| formula | symmetry | system | theory | remark | result |
|---|---|---|---|---|---|
| Sr2YFeO6 | Fm-3m | - | r2SCAN | - | density 5.310 g/cm3; average nearest-neighbor distance 2.080 Å; lattice parameter a 8.043 Å; mean bond length between the Y site and its 6 nearest neighbours 2.175 Å |
| Hg2PoTe | P4/mmm | +1% [110] uniaxial strain | PBEsol | without LO-TO splitting | ω_max(Γ) 115 1/cm |